Computed values

[PBEsol ΔSCF on r2SCAN geometries] HfZrO4 (Pc), defect pair of a tantalum dopant on a hafnium site and a vacancy on the hafnium sublattice, polar orthorhombic phase, Hf and Zr in alternate (001) planes, charge -3, atom: O with 2 Zr at 2.05 to 2.10 Å and 1 Hf at 2.12 Å, 2.3 Å from the defect (remark: such values missed their lab check): oxygen 1s core-electron binding energy minus its value at the same site in the defect-free lattice = -1.15 eV, O 1s core-level binding energy shift relative to the average over O sites in the perfect crystal = -0.93 eV
[PBEsol ΔSCF on r2SCAN+rVV10 geometries] TiN(111), with a full layer of NH in the places of the next N, O atom (in HO2; bonded to O, and to Ti of the surface) of reacted O3 (split into HO2 (with H from the slab, on Ti) and O (on Ti)), coverage 1.08 per nm² (remark: not checked against measurements; an idealized termination; other products may be lower): core-level O 1s binding-energy shift (relative to O bonded to 2 O in gaseous O3, after adding the adsorbate-free surface's work function) = -13.72 eV
[PBEsol ΔSCF on HSE06 geometries] amorphous InGa3Zn2O8 capped with amorphous HfO2, O atom (bonded to 1 H at 0.97 Å and 2 Hf at 2.15 to 2.18 Å; bonded to the added H; 0.1 Å into the amorphous InGa3Zn2O8 from the interface) at an O vacancy with added 2 H (charge +4; 1.0 Å into the amorphous HfO2 from the interface) in a stack (remark: atoms' shifts narrowly missed their lab check; one small model of the interface; includes a wider rearrangement of the stack; the passivant doesn't stay bonded at the defect): core-level shift (CLS) of O 1s from its mean binding energy inside the pristine (defect-free) amorphous InGa3Zn2O8 = 1.42 eV, initial-state component of the O 1s binding-energy shift, referenced to the average peak position inside the pristine a-InGa3Zn2O8 = 0.64 eV, final-state contribution to the O 1s core-level shift relative to the mean line inside defect-free amorphous InGa3Zn2O8 = 0.78 eV
[HSE06 ΔSCF on r2SCAN geometries] monoclinic Ga2O3, defect pair of a calcium dopant on a gallium site and a zirconium dopant on a gallium site, charge 0, on the Ga site with 6 O at 1.94 to 2.07 Å, atom: O with 2 Ga at 1.85 to 2.01 Å, 1 Zr at 2.11 Å and 1 Ca at 2.35 Å, 2.1 Å from the defect (remark: such values missed their lab check): oxygen 1s core-electron binding energy minus its value at the same site in the defect-free lattice = -0.11 eV, O 1s core-level binding energy shift relative to the average over O sites in the perfect crystal = -0.01 eV
[HSE06 ΔSCF on r2SCAN geometries] amorphous In-Zn oxide (In:Zn = 1:3), O atom (neighbours Zn at 1.99 Å (which has 5 O), Zn at 2.01 Å (4 O), Zn at 2.07 Å (4 O), In at 2.09 Å (6 O); 2.42 Å from the defect) at interstitial H (charge -1; as H on metal; nearest metals Zn at 1.6 Å, In at 1.9 Å, Zn at 2.7 Å, Zn at 3.0 Å and Zn at 3.1 Å) (remark: not checked against measurements; a learned potential made the glass; usually not the lowest form at this charge; without the cell's charged background, about 0.2 eV higher per unit of positive charge): ΔE_B(O 1s) with respect to the pristine-film O average = -0.73 eV
[LAK ΔSCF on r2SCAN geometries] amorphous In-Ga-Zn-O (In:Ga:Zn = 1:3:6), O atom (neighbours Ga at 1.89 Å (which has 4 O), Zn at 2.00 Å (4 O), In at 2.15 Å (5 O), Zn at 2.16 Å (3 O); 2.4 Å from the defect) at an O vacancy (charge 0; the missing O was bonded to 1 Ga and 3 Zn; nearest metals Zn at 1.5 Å, Ga at 2.2 Å, Zn at 2.4 Å, Zn at 2.6 Å and Ga at 3.1 Å) (remark: not checked against measurements; a learned potential made the glass; it may ionize in a larger cell): ΔE_B(O 1s) with respect to the pristine-film O average = 0.06 eV
[HSE06 ΔSCF on r2SCAN geometries] rutile TiO2 (P42/mnm), F on O's site next to a vacancy of O, charge +3, atom: O with 3 Ti at 1.76 to 2.03 Å, 2.8 Å from the defect (remark: such values missed their lab check): O 1s core-level shift relative to the perfect crystal = 0.69 eV
[LAK ΔSCF on r2SCAN geometries] amorphous In-Ga-Zn oxide (In:Ga:Zn = 2:1:1), O atom (of a hydroxyl; neighbours Zn at 2.08 Å (which has 4 O), In at 2.17 Å (6 O), Zn at 2.21 Å (6 O); H at 0.972 Å; 0.97 Å from the defect) at interstitial H (charge +1; as a hydroxyl; nearest metals Zn at 2.5 Å, In at 2.6 Å, Zn at 2.7 Å, Ga at 2.9 Å and Zn at 2.9 Å) (remark: a learned potential made the glass; includes a lasting rearrangement of the glass; without the cell's charged background, about 0.2 eV higher per unit of positive charge): ΔE_B(O 1s) with respect to the pristine-film O average = 1.97 eV
[HSE06 ΔSCF on r2SCAN geometries] amorphous In-Ga-Zn-O (In:Ga:Zn = 2:1:2), O atom (neighbours Zn at 2.01 Å (which has 4 O), In at 2.03 Å (4 O), In at 2.10 Å (5 O)), quenched structure 6, no defects (remark: not checked against measurements; a learned potential made the glass): ΔE_B(O 1s) with respect to the pristine-film O average = -0.47 eV
[r2SCAN ΔSCF] monoclinic HfO2, cobalt in an interstitial position, charge -1, atom: O with 1 Co at 1.88 Å and 3 Hf at 2.07 to 2.18 Å, 1.9 Å from the defect (remark: such values missed their lab check): oxygen 1s core-electron binding energy minus its value at the same site in the defect-free lattice = 0.48 eV, O 1s core-level binding energy shift relative to the average over O sites in the perfect crystal = 0.23 eV, initial-state term of ΔE_B(O 1s) (defective minus perfect crystal, same site) = 0.58 eV, ΔE_B(O 1s) due to final-state effects (vs. the same site in the pristine host) = -0.10 eV
[r2SCAN ΔSCF on r2SCAN+rVV10 geometries] bare monoclinic ZrO2(-111), O atom (bonded to C and Al, and to Zr of the surface) of intact adsorbed AlMe2(OiPr), coverage 0.75 per nm² (remark: not checked against measurements): chemical shift ΔE_b of the O 1s photoelectron line, taking O attached to C and Al in gas-phase AlMe₂(OiPr) as zero = 0.07 eV, initial-state part of the O 1s shift (relative to O bonded to C and Al in gaseous AlMe2(OiPr)) = 1.56 eV, final-state (screening) part of the O 1s shift (relative to O bonded to C and Al in gaseous AlMe2(OiPr)) = -1.49 eV
[PBEsol ΔSCF on HSE06 geometries] SiO2 on Si(001) under 1.5% biaxial compression, O atom (bonded to 2 Si at 1.63 to 1.72 Å with an angle of 135°; 2.9 Å from the defect's centre; 0.5 Å into the Si from the interface) at a Si vacancy (charge -2; 2.1 Å into the Si from the interface) in a stack (remark: atoms' shifts narrowly missed their lab check; one small model of the interface): ΔBE (O 1s, same atom, with defect minus without) = -1.26 eV, O 1s initial-state shift referenced to the same atom without the defect = -0.99 eV, final-state relaxation contribution to the O 1s BE shift vs. the same atom with no defect = -0.27 eV
[r2SCAN ΔSCF] a-In-Zn-O (cation ratio In:Zn = 1:5), O atom (neighbours Zn at 1.95 Å (which has 4 O), Zn at 1.96 Å (4 O), Zn at 2.17 Å (5 O), In at 2.18 Å (6 O); 3.18 Å from the defect) at an O vacancy holding one H (charge +1; as H on metal; the missing O was bonded to 4 Zn; nearest metals Zn at 1.9 Å, Zn at 2.0 Å, Zn at 2.1 Å, Zn at 3.1 Å and Zn at 3.1 Å) (remark: not checked against measurements; a learned potential made the glass; without the cell's charged background, about 0.2 eV higher per unit of positive charge): ΔE_B(O 1s) with respect to the pristine-film O average = -0.63 eV
[PBEsol ΔSCF on r2SCAN geometries] W(001)/orthorhombic Hf0.5Zr0.5O2/W(001) stack, O atom (bonded to 1 Hf at 1.98 Å and 1 Zr at 1.99 Å with an angle of 153°; 2.8 Å from the defect's centre; 4.2 Å into the orthorhombic Hf0.5Zr0.5O2 from the electrode's outer plane that the polarization points away from) at N on O's site (1.8 Å into the orthorhombic Hf0.5Zr0.5O2 from the electrode's outer plane that the polarization points away from) in a stack (remark: atoms' shifts narrowly missed their lab check; one small model of the interface): ΔBE (O 1s, same atom, with defect minus without) = 0.29 eV, O 1s initial-state shift referenced to the same atom without the defect = 0.29 eV, final-state relaxation contribution to the O 1s BE shift vs. the same atom with no defect = 0.00 eV
[r2SCAN ΔSCF on HSE06 geometries] SiO2 on (001)-oriented Si0.5Ge0.5 strained to match the silicon lattice, O atom (bonded to 2 Si at 1.61 to 1.67 Å with an angle of 131°; 3.1 Å from the defect's centre; 1.5 Å into the amorphous SiO2 from the interface) at a Si dangling bond (backed by two Si and one Ge, a centre of the Pb family) (charge -1; 0.7 Å into the Si0.5Ge0.5 from the interface) in a stack (remark: atoms' shifts narrowly missed their lab check; one small model of the interface; the alloy is an ordered stand-in): ΔBE (O 1s, same atom, with defect minus without) = -0.65 eV
[r2SCAN ΔSCF] amorphous Ga-Zn oxide (Ga:Zn = 1:5), O atom (neighbours Ga at 1.88 Å (which has 4 O), Zn at 1.97 Å (4 O), Zn at 2.01 Å (3 O), Zn at 2.03 Å (4 O); 3.19 Å from the defect) at an O vacancy (charge +2; the missing O was bonded to 2 Ga and 1 Zn; nearest metals Zn at 2.3 Å, Ga at 2.9 Å, Ga at 2.9 Å, Zn at 3.0 Å and Zn at 3.2 Å) (remark: not checked against measurements; a learned potential made the glass; includes a lasting rearrangement of the glass; without the cell's charged background, about 0.2 eV higher per unit of positive charge): ΔE_B(O 1s) with respect to the pristine-film O average = 0.44 eV
[PBEsol ΔSCF on HSE06 geometries] amorphous SiO2 capped with amorphous Hf0.5Zr0.5O2, O atom (bonded to 1 Si at 1.60 Å and 1 Hf at 2.00 Å with an angle of 101°; 2.3 Å from the defect's centre; 1.4 Å into the amorphous SiO2 from the interface) at interstitial H (charge -1; 2.5 Å into the amorphous SiO2 from the interface) in a stack (remark: atoms' shifts narrowly missed their lab check; one small model of the interface; includes this model's interface dipole): core-level shift (CLS) of O 1s from its mean binding energy inside the pristine (defect-free) amorphous Hf0.5Zr0.5O2 = -0.09 eV, initial-state component of the O 1s binding-energy shift, referenced to the average peak position inside the pristine a-Hf0.5Zr0.5O2 = -1.00 eV, final-state contribution to the O 1s core-level shift relative to the mean line inside defect-free amorphous Hf0.5Zr0.5O2 = 0.91 eV
[HSE06 ΔSCF on r2SCAN+rVV10 geometries] α-cristobalite SiO2(101) with 4.9 Q³ silanols/nm², O atom (in CH3O3S; bonded to S) of the adsorbed product of the step OH* + MeSO3H → O3SMe* + H2O, coverage 0.61 × 10¹⁴ cm⁻² (remark: not checked against measurements; the product may have lower forms): O 1s binding energy shift relative to O bonded to S in gas-phase methanesulfonic acid = -0.23 eV
[r2SCAN ΔSCF] amorphous In-Ga-Zn-O (In:Ga:Zn = 1:3:2), hydroxyl's O at interstitial H (charge +1) (remark: a learned potential made the glass; without the cell's charged background, about 0.2 eV higher per unit of positive charge; some sites include a lasting rearrangement of the glass): site-averaged oxygen 1s core-electron binding energy shift (ΔCEBE) for the 6 sites bonded to 1 indium and 1 gallium atoms, relative to the oxygen mean in the defect-free film = 1.38 eV, average O 1s binding energy shift of the 4 O atoms coordinated by 1 In, 1 Ga and 1 Zn, with respect to the O average in the defect-free film = 1.60 eV, site-averaged oxygen 1s core-electron binding energy shift (ΔCEBE) for the 3 sites bonded to 1 indium and 1 zinc atoms, relative to the oxygen mean in the defect-free film = 0.85 eV, site-averaged oxygen 1s core-electron binding energy shift (ΔCEBE) for the 5 sites bonded to 1 indium and 2 zinc atoms, relative to the oxygen mean in the defect-free film = 1.38 eV
[r2SCAN ΔSCF on HSE06 geometries] amorphous In3GaZn2O8 capped with amorphous Al2O3, O atom (bonded to 3 Al at 1.74 to 1.91 Å; 2.8 Å from the defect's centre; 3.2 Å into the amorphous Al2O3 from the interface) at an O vacancy with added N (charge 0; spin moment 1 μB; 5.3 Å into the amorphous Al2O3 from the interface) in a stack (remark: atoms' shifts narrowly missed their lab check; one small model of the interface; the mean of any spin-split line): core-level shift (CLS) of O 1s from its mean binding energy inside the pristine (defect-free) amorphous Al2O3 = -0.42 eV
[r2SCAN ΔSCF] amorphous In-Ga-Zn oxide (In:Ga:Zn = 1:4:1), O atom (neighbours Ga at 1.87 Å (which has 4 O), Ga at 1.94 Å (6 O), Zn at 1.95 Å (4 O), Zn at 2.39 Å (5 O)), defect-free, quenched sample 8 (remark: not checked against measurements; a learned potential made the glass): ΔE_B(O 1s) with respect to the pristine-film O average = -0.39 eV
[r2SCAN ΔSCF] cubic Y2O3 (Ia-3), Al on Y's site next to Zr on Y's site, charge -1, on the Y site with 6 O at 2.25 to 2.33 Å, atom: O with 1 Al at 1.86 Å, 1 Zr at 2.23 Å and 2 Y at 2.34 to 2.45 Å, 1.9 Å from the defect (remark: such values missed their lab check): O 1s core-level shift relative to the perfect crystal = 0.12 eV, O 1s BE shift due to initial-state effects, relative to the perfect lattice = 0.20 eV, screening contribution to the O 1s binding-energy shift with respect to the pristine crystal = -0.08 eV
[PBEsol ΔSCF on HSE06 geometries] HfO2/SiO2 on Si(110), O atom (bonded to 2 Si at 1.68 to 1.75 Å and 1 Hf at 2.20 Å; 4.4 Å from the defect's centre; 1.9 Å into the amorphous SiO2 from the SiO2/HfO2 interface nearest the channel's upper face) at an O vacancy (charge +2; 0.6 Å into the amorphous SiO2 from the SiO2/HfO2 interface nearest the channel's upper face) in a stack (remark: atoms' shifts narrowly missed their lab check; one small model of the interface; includes a wider rearrangement of the stack; a final state kept from drawing electrons into an empty level): ΔBE of O 1s (reference: mean line inside the a-SiO2 on top of the channel, defect absent) = 1.60 eV, initial-state part of the O 1s shift relative to the mean line inside the amorphous SiO2 on the channel's upper face without the defect = 1.98 eV, final-state contribution to the O 1s core-level shift, referenced to the mean line in the defect-free amorphous SiO2 on the channel's upper face = -0.38 eV
[r2SCAN ΔSCF on HSE06 geometries] structural model 2 of GeO2 on (001)-oriented Ge, O atom (bonded to 2 Ge at 1.77 to 1.80 Å with an angle of 134°; 3.5 Å from the defect's centre; 0.3 Å into the Ge from the interface) at a Ge dangling bond (backed by three Ge) (charge -1; 2.0 Å into the Ge from the interface) in a stack (remark: atoms' shifts narrowly missed their lab check; one small model of the interface; includes this model's interface dipole): core-level shift (CLS) of O 1s from its mean binding energy inside the pristine (defect-free) amorphous GeO2 = -1.60 eV
[PBEsol ΔSCF on r2SCAN geometries] hexagonal La2O3 (P-3m1), defect pair of a zirconium dopant on a lanthanum site and a vacancy on the oxygen sublattice, charge +1, on the O site with 6 La at 2.73 Å, atom: O with 1 Zr at 2.23 Å, 4 La at 2.68 to 2.80 Å and 2 O at 2.78 to 2.80 Å, 2.2 Å from the defect (remark: such values missed their lab check): oxygen 1s core-electron binding energy minus its value at the same site in the defect-free lattice = 0.25 eV, O 1s core-level binding energy shift relative to the average over O sites in the perfect crystal = -0.01 eV
[r2SCAN ΔSCF] Cu2O (Pn-3m), Zn on Cu's site next to Zn on Cu's site, charge 0, atom: O with 3 Cu at 1.82 to 1.89 Å and 1 Zn at 1.96 Å, 2.0 Å from the defect (remark: such values missed their lab check; less sure, as charge may have moved towards the hole): O 1s core-level shift relative to the perfect crystal = -0.47 eV, screening contribution to the O 1s binding-energy shift with respect to the pristine crystal = -0.16 eV
[r2SCAN ΔSCF on HSE06 geometries] amorphous SiO2 capped with amorphous Al2O3, O atom (bonded to 3 Al at 1.83 to 1.86 Å; 2.4 Å from the defect's centre; 4.7 Å into the amorphous Al2O3 from the interface) at an O vacancy (charge 0; 3.7 Å into the amorphous Al2O3 from the interface) in a stack (remark: atoms' shifts narrowly missed their lab check; one small model of the interface): core-level shift (CLS) of O 1s from its mean binding energy inside the pristine (defect-free) amorphous Al2O3 = -0.31 eV
[PBEsol ΔSCF on r2SCAN+rVV10 geometries] zinc-blende ZnS(110) with one H2S per outermost Zn, two thirds intact and one third as SH + H, O atom (in HO2; bonded to H and O; donating an H bond to S) of reacted O3 (split into HO2 (with H from the slab, on S) and HOS (with SH from the slab, on Zn)), coverage 0.82 × 10¹⁴ cm⁻² (remark: not checked against measurements; the surface is metastable, as it has a lower form; other products may be lower; less sure, as electrons probably drifted into a level that the hole pulls down): O 1s CLS vs. O bonded to 2 O in gas-phase O3 = -9.49 eV
[PBEsol ΔSCF on HSE06 geometries] amorphous HfO2 on amorphous Al2O3, O atom (bonded to 3 Al at 1.77 to 1.83 Å; 2.3 Å from the defect's centre; 3.7 Å into the amorphous Al2O3 from the interface) at an O vacancy (charge 0; 3.1 Å into the amorphous Al2O3 from the interface) in a stack (remark: atoms' shifts narrowly missed their lab check; one small model of the interface): ΔBE (O 1s, same atom, with defect minus without) = 0.01 eV, O 1s initial-state shift referenced to the same atom without the defect = 0.25 eV, final-state relaxation contribution to the O 1s BE shift vs. the same atom with no defect = -0.24 eV
[HSE06 ΔSCF on r2SCAN geometries] amorphous In-Ga-Zn-O (In:Ga:Zn = 1:1:4), O atom (neighbours Ga at 1.84 Å (which has 4 O), Zn at 2.00 Å (4 O), Zn at 2.05 Å (4 O), In at 2.37 Å (4 O); 2.57 Å from the defect) at an O vacancy with one H 3.0 Å away (charge -1; as H on metal; the missing O was bonded to 1 In and 2 Zn; the metals nearest to the vacant site are In at 1.5 Å, Zn at 1.7 Å, Zn at 2.6 Å, Ga at 3.1 Å and Zn at 3.1 Å) (remark: not checked against measurements; a learned potential made the glass; metals trap two of the electrons, and in HSE06 such forms are almost never as stable as charge +1; without the cell's charged background, about 0.2 eV higher per unit of positive charge): ΔE_B(O 1s) with respect to the pristine-film O average = 0.18 eV
[LAK ΔSCF on r2SCAN geometries] amorphous In-Ga-Zn-O (In:Ga:Zn = 4:1:1), O atom (neighbours In at 2.10 Å (which has 6 O), In at 2.22 Å (6 O), In at 2.24 Å (6 O), In at 2.30 Å (5 O); 2.74 Å from the defect) at an O vacancy holding one H (charge -1; as H on metal; the missing O was bonded to 4 In; nearest metals In at 1.9 Å, In at 1.9 Å, In at 2.2 Å, In at 2.7 Å and In at 3.9 Å) (remark: not checked against measurements; a learned potential made the glass; it may ionize in a larger cell; metals trap two of the electrons, and in HSE06 such forms are almost never as stable as charge +1; without the cell's charged background, about 0.2 eV higher per unit of positive charge): ΔE_B(O 1s) with respect to the pristine-film O average = -0.27 eV
[r2SCAN ΔSCF on HSE06 geometries] m-HfO2(001) on a-SiO2, O atom (bonded to 4 Hf at 2.08 to 2.29 Å; 2.5 Å from the defect's centre; 2.5 Å into the monoclinic HfO2 from the interface) at an O vacancy (charge 0; 3.4 Å into the monoclinic HfO2 from the interface) in a stack (remark: atoms' shifts narrowly missed their lab check; one small model of the interface): ΔBE (O 1s, same atom, with defect minus without) = 0.07 eV